First-principles data

DFT (r2SCAN) run on MgAl6O10 in Cm, monoclinic finished: highest longitudinal-optic (LO) polar mode frequency = 925 cm^-1
DFT (r2SCAN) run on DyCuCd in P-62m, hexagonal finished: mean phonon frequency ⟨ω⟩ for Dy atoms = 86 cm^-1, mean phonon frequency ⟨ω⟩ for Cu atoms = 130 cm^-1, mean phonon frequency ⟨ω⟩ for Cd atoms = 104 cm^-1
r2SCAN + SOC run on Ca2Al2O5 in Ima2, holes finished: thermoelectric power at 600 K and a carrier density of 1e+18 cm⁻³ = 660 uV/K, thermoelectric power at 600 K and a carrier density of 1e+19 cm⁻³ = 461 uV/K, thermoelectric power at 600 K and a carrier density of 1e+20 cm⁻³ = 264 uV/K, thermoelectric power at 600 K and a carrier density of 1e+21 cm⁻³ = 85 uV/K
hybrid DFT (HSE06) run on VB2O4 in C2/c, monoclinic finished: high-frequency dielectric constant ε∞ = 3.55, refractive index (RI) = 1.88, birefringence δ = 0.125, below-bandgap Fresnel reflectance = 0.094, electronic polarizability = 6.16 Å³ per formula unit
DFT (r2SCAN) run on TiTa2C3 in Immm, orthorhombic finished: phonon cutoff frequency = 735 cm^-1, first moment of the normalized phonon density of states = 396 cm^-1, Debye temp. (from avg. phonon frequency) = 760 K, largest gap in the vibrational density of states (VDOS) = 233 cm^-1, zero-point energy = 73.6 meV atom⁻¹, specific heat cv at 298 K = 0.242 J/(g K)
r2SCAN + SOC run on HfTiS6 in Pm, monoclinic, hole transport (remark: The undoped crystal's own electrons and holes change the coefficient by 10 μV/K or more up to 10¹⁹ per cm³ at 900 K, and the second set's often at heavier doping and lower temperature too. Those values hang on the gap, and on giving electrons and holes the same relaxation time. r2SCAN usually makes a gap too narrow. HSE06 gives these bands a gap of 1.46 eV) finished: thermoelectric power at 300 K and a carrier density of 1e+18 cm⁻³ = 563 uV/K, thermoelectric power at 300 K and a carrier density of 1e+19 cm⁻³ = 366 uV/K, thermoelectric power at 300 K and a carrier density of 1e+20 cm⁻³ = 183 uV/K, thermoelectric power at 300 K and a carrier density of 1e+21 cm⁻³ = 66 uV/K
r2SCAN + SOC run on Li2B2Se5 in C2/c, monoclinic finished: intrinsic σ/τ along the most conductive axis at 900 K = 5e-05 ×10¹⁸ per Ω m s, second-largest principal value of intrinsic σ/τ at 900 K = 4e-05 ×10¹⁸ per Ω m s, undoped electrical conductivity normalised by relaxation time τ (third principal axis, 900 K) = 1.6e-05 ×10¹⁸ per Ω m s
DFT (r2SCAN) run on La2Si2O7 in P1, at 300 K finished: intragrain lattice thermal conductivity along a for a grain size of 100 nm = 1.9 W/m-K, lattice contribution to the thermal conductivity along b within one grain of size 100 nm = 1.6 W/m-K, lattice contribution to the thermal conductivity along c within one grain of size 100 nm = 1.4 W/m-K
DFT (r2SCAN) run on GeNb2O6 in R3m, rhombohedral (remark: without LO-TO splitting) finished: highest-frequency Γ mode without LO–TO splitting = 955 cm^-1
r2SCAN + SOC run on BaGa2SiS6 in P1, triclinic, free carriers (electrons) finished: thermoelectric power at 300 K and a carrier density of 1e+18 cm⁻³ = -416 uV/K, thermoelectric power at 300 K and a carrier density of 1e+19 cm⁻³ = -225 uV/K, thermoelectric power at 300 K and a carrier density of 1e+20 cm⁻³ = -80 uV/K, thermoelectric power at 300 K and a carrier density of 1e+21 cm⁻³ = -45 uV/K
r2SCAN and HSE06 run on CaNbSi2O7 in C2, monoclinic finished: highest longitudinal-optic (LO) polar mode frequency = 1101 cm^-1
hybrid DFT (HSE06) run on MgHfV2O6 in P1, triclinic finished: high-frequency dielectric constant ε∞ = 4.44, refractive index (RI) = 2.11, birefringence δ = 0.067, below-bandgap Fresnel reflectance = 0.127, electronic polarizability = 13.7 Å³ per formula unit
r2SCAN+U run on Mg2FeO4 in Cmmm, orthorhombic, T = 300 K finished: median MFP of heat-carrying phonons = 28 nm, v_median of heat-carrying phonons = 4.6 km s⁻¹, median relaxation time of heat-carrying phonons = 5.8 ps
r2SCAN+rVV10 run on BaYAgSe2S in Cmcm, orthorhombic finished: rms displacement of S along the a axis at 298 K = 0.089 Å, rms displacement of S along the b axis at 298 K = 0.101 Å, root-mean-square displacement of sulfur along the c axis at 298 K = 0.088 Å
r2SCAN+rVV10 run on WMo3Te4S4 in P-6m2, hexagonal (remark: may be too low, without LO-TO splitting) finished: phonon cutoff frequency = 438 cm^-1
DFT (r2SCAN) run on thortveitite (Sc2Si2O7) in C2/m finished: electron Fröhlich parameter αe = 3.70, polaronic binding energy of a conduction electron = 336 meV, polaron-renormalized electron effective mass = 4.9 m₀, Fröhlich polaron coupling constant for holes = 5.46, Eb (hole polaron) = 512 meV, mean LO phonon frequency ωLO = 86 meV